We ran PBEsol on a (110) surface slab of Ti₃Co₂Cu (thickness ≈ 8 Å, Ir substituted for the outermost Co) and found that its average nearest-neighbor distance ⟨dNN⟩ is 2.524 angstrom, its thickness d from the bottommost to the topmost atom is 6.705 angstrom and its nearest-neighbour distance from a substitution site to the rest of the slab is 2.496 angstrom. When the (100) surface of Rb4KF5 (I4/m) (8.8 Å film) is calculated with HSE06, the average nearest-neighbor distance ⟨dNN⟩ is 2.682 angstrom, the vertical distance between the film's topmost and bottommost nuclei is 8.126 angstrom and the minimum atomic pair distance r_min is 2.619 angstrom. When the (1 0 0) face of alpha-Mg₂C₃ (15.8 Å thick film) is calculated with HSE06, the average nearest-neighbor distance ⟨dNN⟩ is 1.656 angstrom, the vertical distance between the film's topmost and bottommost nuclei is 15.03 angstrom and the minimum atomic pair distance r_min is 1.283 angstrom. We ran HSE06 on the (1 0 0) face of tetragonal Rb₃Mn₂Br₇ (I4/mmm, no. 139) (7.9 Å thick film) (remark: not the ground state) and found that its average nearest-neighbor distance ⟨dNN⟩ is 2.868 angstrom, its vertical distance between the film's topmost and bottommost nuclei is 6.949 angstrom and its minimum atomic pair distance r_min is 2.601 angstrom. When a free-standing 2D crystal of monoclinic Ti₂SnPtSe₈ (C2/m, no. 12) (2 ML) is calculated with HSE06+D3, the average nearest-neighbor distance ⟨dNN⟩ is 2.528 angstrom, the thickness d from the bottommost to the topmost atom is 9.440 angstrom and the mean spacing of neighbouring layers is 6.237 angstrom. When the (101̄1) face of rhombohedral BaMg₂Ag₂Ga₂ (R3̄m, no. 166) (7.8 Å thick film) is calculated with r²SCAN, the average nearest-neighbor distance ⟨dNN⟩ is 2.767 angstrom, the vertical distance between the film's topmost and bottommost nuclei is 7.300 angstrom and the minimum atomic pair distance r_min is 2.571 angstrom. We ran r²SCAN on the (1 0 0) face of orthorhombic WTiSi₂ (Pmn2₁, no. 31) (6.0 Å thick film) and found that its average nearest-neighbor distance ⟨dNN⟩ is 2.448 angstrom, its vertical distance between the film's topmost and bottommost nuclei is 4.204 angstrom and its minimum atomic pair distance r_min is 2.412 angstrom. When a free-standing 2D crystal of monoclinic AlB₇N₄P₄ (Cm, no. 8) (2 ML) is calculated with r2SCAN+D3(BJ), the average nearest-neighbor distance ⟨dNN⟩ is 1.617 angstrom, the thickness d from the bottommost to the topmost atom is 23.92 angstrom and the mean spacing of neighbouring layers is 13.26 angstrom.